First-principles data

At the r2SCAN level, LaRhGa$_{11}$ in C2/m, no. 12 shows a L* of 87, an a* of 2, a b* coordinate in CIELAB colour space of 0.00 and a C* of 2.
According to r2SCAN, Cu$_6$GaGe in Pmm2, no. 25 has a rigidity modulus of 54.3 GPa, a Young modulus of 145 GPa, a Poisson's ratio of 0.34, a ρ of 8.87 g/cm^3, a bulk modulus of 147 GPa and a universal elastic anisotropy index of 0.08.